First-principles data

HSE06 run on TiSi3C4 in P3m1, 5 GPa finished: computed band-gap energy = 1.73 eV
PBEsol run on Mg4Te3Se in P63mc finished: computed band-gap energy = 2.27 eV